Within r2SCAN+rVV10, trifluoroacetylacetone (enol) adsorbed on bare Ir(111) (coverage 0.98 per nm², intact) is found to have a minimum C-Ir distance between adsorbate C and surface Ir of 2.12 Å, a minimum O-Ir distance between adsorbate O and surface Ir of 2.12 Å, a largest change in C–C bond distance upon adsorption of 0.151 Å, a maximum adsorption-induced C–O bond length change of 0.139 Å and a maximum adsorption-induced O–H bond length change of 0.050 Å.